DFT results

Compound  Space group  Theory  Result
monoclinic Cs2RbKF4  P2/m  r²SCAN  average partial charge on cesium by Bader partitioning 0.89 e; average partial charge on rubidium by Bader partitioning 0.88 e; average partial charge on potassium by Bader partitioning 0.88 e; average partial charge on fluorine by Bader partitioning -0.88 e
tetragonal Ca2MgAl  P4/mmm  r²SCAN  average partial charge on calcium by Bader partitioning 1.24 e; average partial charge on magnesium by Bader partitioning -0.82 e; average partial charge on aluminum by Bader partitioning -1.67 e